Computed values

double perovskite Ca<sub>2</sub>CoTeO<sub>6</sub>, neutral antisite Ca on the Co sublattice (Ca<sub>Co</sub>), 40-atom cell by DFT-PBEsol => net spin moment of the cell 9 μB, largest spin moment on one atom 2.496 μB
Zn6Se5Te in P3m1, Cl substituting for Se (site 1 of 5), 20% Cl by DFT-PBEsol (remark: doubtful) => net spin moment of the cell 0.277 μB, largest spin moment on one atom 0.086 μB
gamma-dimagnesium silicate, Pd on the Si site (Pd<sub>Si</sub>), 1 in 8 by DFT-r2SCAN => net spin moment of the cell 4 μB, largest spin moment on one atom 1.699 μB
CsBi<sub>2</sub>Br<sub>7</sub> in P-1, neutral Br self-interstitial (Br<sub>i</sub>), 40-atom cell by DFT-PBEsol => net spin moment of the cell 1 μB, largest spin moment on one atom 0.421 μB
RbC<sub>2</sub>N<sub>2</sub>I<sub>3</sub> in Pmmn, Te on the I site (Te<sub>I</sub>) (1-fold site), 1 in 12 by DFT-PBEsol => net spin moment of the cell 1 μB, largest spin moment on one atom 0.174 μB
TlCoBiCl<sub>6</sub> in P312, O on the Cl site (O<sub>Cl</sub>), 1 in 18 by DFT-r2SCAN => net spin moment of the cell 10 μB, largest spin moment on one atom 2.736 μB
Ra2IrNiO6 in Fm-3m, Au substituting for Ni, 1 in 4 by mBEEF (remark: doubtful: the moment doesn't fit the electron count, so bands are partly filled on this k-mesh) => net spin moment of the cell 18.28 μB, largest spin moment on one atom 1.710 μB
BaSn<sub>3</sub>O<sub>4</sub> in P-62c, Bi on the Sn site (Bi<sub>Sn</sub>), 1 in 12 by r2SCAN+rVV10 => net spin moment of the cell 1 μB, largest spin moment on one atom 0.105 μB
LaAsS in Pnma, P on the S site (P<sub>S</sub>), 1 in 8 by DFT (LDA) (remark: doubtful: the moment doesn't fit the electron count, so bands are partly filled on this k-mesh) => net spin moment of the cell 0.860 μB, largest spin moment on one atom 0.464 μB
BaOsTeO<sub>6</sub> in P312, neutral O vacancy (V<sub>O</sub>), 27-atom cell by DFT-PBEsol => net spin moment of the cell 4.002 μB, largest spin moment on one atom 1.381 μB
CaZr<sub>2</sub>TeO<sub>8</sub> in Cmmm, P on the O site (P<sub>O</sub>) (next to 1 Ca, 1 O and 2 Zr), 12.5% P by r2SCAN+rVV10 => net spin moment of the cell 1 μB, largest spin moment on one atom 0.355 μB
YLuO3 in Cm, Ti substituting for Lu (site 2 of 3), 1 in 6 by DFT-PBEsol => net spin moment of the cell 1 μB, largest spin moment on one atom 0.669 μB